Calculated properties

Within DFT-r2SCAN, the neutral point defect V_Ga (site 6 of 6) in InGa6P2As5 (space group Cm) (42-atom cell, from the pure elements) (remark: doubtful) is found to have an E_f of 3.76 eV.

Within DFT-r2SCAN, the neutral point defect V_Mg (site 1 of 3) in CaMg6ZnO8 (space group P4/mmm) (32-atom cell, from the pure elements) is found to have an E_f of 9.18 eV.

The neutral point defect Ti_Nb (site 2 of 5) in TiNb14Al (space group P4/mmm) (32-atom cell, from the pure elements) was studied in rev-vdW-DF2 (remark: doubtful: it includes the strain energy of another functional's geometry), where its E_f equals 0.04 eV.

The neutral point defect V_In (site 1 of 2) in CaIn6Sn (space group P4/mmm) (32-atom cell, from the pure elements) was studied in DFT-HSE06 (remark: doubtful: it includes the strain energy of another functional's geometry), where its E_f equals 0.62 eV.

The neutral point defect Ge_V in VCoGe (space group F-43m) (24-atom cell, from the pure elements) was studied in DFT-PBEsol, where its E_f equals 1.46 eV.

The neutral point defect V_Y in Y2Ir4RhB4 (space group Fmmm) (33-atom cell, from the pure elements) was studied in MS-B86bl (remark: doubtful: it includes the strain energy of another functional's geometry), where its E_f equals 3.42 eV.

A neutral Pt-on-Ni antisite (site 4 of 4) in Mn2PtNi9 (space group Cmmm) (24-atom cell, from the pure elements) was studied in DFT-r2SCAN, where its E_f equals -0.19 eV.

The neutral point defect Pt_Ge (site 1 of 3) in Ti4Pt4Ge3Si (space group Cm) (36-atom cell, from the pure elements) was studied in N12 (remark: doubtful: it includes the strain energy of another functional's geometry), where its E_f equals 2.55 eV.

Within DFT-PBEsol, a neutral O interstitial in Hf3Zr3CN5 (space group Pmm2) (24-atom cell, from the pure elements) is found to have an E_f of 0.09 eV.

Within DFT-HSE06, the neutral point defect V_As (next to 6 Hf) in SrHf3As4 (space group P6_3/mmc) (48-atom cell, from the pure elements) (remark: doubtful: it includes the strain energy of another functional's geometry) is found to have an E_f of 3.06 eV.

A neutral Te interstitial in 2H-NbTe2 (space group P63/mmc) (24-atom cell, Te-rich) was studied in HSE06+D3(BJ) (remark: doubtful: it includes the strain energy of another functional's geometry), where its E_f equals 0.77 eV.

Within MACE-MPA-0 (machine-learned potential), the neutral point defect Nb_Mn (site 1 of 4) in Nb3Mn8Ir (space group P3m1) (36-atom cell, from the pure elements) is found to have an E_f of 0.92 eV.

Within DFT-HSE06, the neutral point defect W_Ta in TaW2Mo3 (space group P4/mmm) (24-atom cell, from the pure elements) (remark: doubtful: it includes the strain energy of another functional's geometry) is found to have an E_f of 0.58 eV.

Within vdW-DF-C09, a neutral Mg vacancy (site 1 of 3) in Mg5Rh6Bi (space group C2/m) (36-atom cell, from the pure elements) (remark: doubtful: it includes the strain energy of another functional's geometry) is found to have an E_f of 3.39 eV.

Within DFT-HSE06, the neutral point defect Sc_Se (5-fold site) in MgY3Sc3Se8 (space group R-3m) (30-atom cell, from the pure elements) (remark: doubtful: it includes the strain energy of another functional's geometry) is found to have an E_f of 4.14 eV.

Within DFT-HSE06, the neutral point defect V_Se in KAuCdSe2 (space group P-1) (30-atom cell, from the pure elements) (remark: doubtful: it includes the strain energy of another functional's geometry) is found to have an E_f of 2.06 eV.

Within DFT-HSE06, the neutral point defect Cd_i in Ra2CdBi2 (space group Ibam) (30-atom cell, from the pure elements) (remark: doubtful: it includes the strain energy of another functional's geometry) is found to have an E_f of 0.98 eV.

Within DFT (LDA), the neutral point defect Ni_i in NiSn2 (space group Fm-3m) (24-atom cell, Ni-rich) (remark: doubtful: it includes the strain energy of another functional's geometry) is found to have an E_f of 1.03 eV.

The neutral point defect Al_Ti (next to 1 Ag, 5 Al, 6 Cu and 4 Ti) in Ti4AgCu3Al4 (space group Amm2) (36-atom cell, from the pure elements) was studied in r2SCAN+D3(BJ), where its E_f equals 0.76 eV.

Within DFT-r2SCAN, the neutral point defect Co_Mo (next to 2 Co, 10 Mo and 2 Ti) in TiMo6Co (space group C2/m) (24-atom cell, from the pure elements) is found to have an E_f of 0.32 eV.

Within PET-OMat-S (machine-learned potential), the neutral point defect Zn_Bi in CuZnBi (space group F-43m) (24-atom cell, from the pure elements) is found to have an E_f of -0.08 eV.

Within DFT-PBEsol, the neutral point defect Cr_Se in CrAsSe (space group Pca2_1) (24-atom cell, from the pure elements) (remark: doubtful) is found to have an E_f of 3.63 eV.

A neutral Ta vacancy in TaS2H (space group R3m) (28-atom cell, from the pure elements) was studied in rev-vdW-DF2, where its E_f equals 9.08 eV.

The neutral point defect V_As (site 1 of 2) in La5YAs6 (space group C2/m) (36-atom cell, from the pure elements) was studied in DFT-r2SCAN, where its E_f equals 3.75 eV.

Within GAM, the neutral point defect V_Ta in Ta2Sn3Se10 (space group P-1) (30-atom cell, from the pure elements) (remark: doubtful: it includes the strain energy of another functional's geometry) is found to have an E_f of 2.06 eV.

A neutral Sc vacancy in ScPd5S (space group P4/mmm) (28-atom cell, from the pure elements) was studied in DFT-HSE06 (remark: doubtful: it includes the strain energy of another functional's geometry), where its E_f equals 4.82 eV.

Within DFT-PBEsol, the neutral point defect V_Y in Y2Pt9Ag (space group P4/mmm) (24-atom cell, from the pure elements) is found to have an E_f of 5.71 eV.

The neutral point defect V_Ti in TiAuAl2 (space group P4/mmm) (32-atom cell, from the pure elements) was studied in DFT-HSE06 (remark: doubtful: it includes the strain energy of another functional's geometry), where its E_f equals 1.96 eV.

The neutral point defect O_i in YbAgO2 (space group R-3m) (28-atom cell, from the pure elements) was studied in rMS-RPBEl (remark: doubtful: it includes the strain energy of another functional's geometry), where its E_f equals 1.57 eV.

A neutral Bi vacancy in Ag2In3Bi (space group Fmm2) (36-atom cell, from the pure elements) was studied in DFT-r2SCAN, where its E_f equals 0.23 eV.

Within AM05, the neutral point defect Li_i in Zr3GeO8 (space group I-42m) (24-atom cell, from the pure elements) (remark: doubtful: it includes the strain energy of another functional's geometry) is found to have an E_f of 1.53 eV.

The neutral point defect V_Pd (next to 4 Hf and 8 Pd) in HfPd5Cu2 (space group C2/m) (32-atom cell, from the pure elements) was studied in DFT-PBEsol, where its E_f equals 2.29 eV.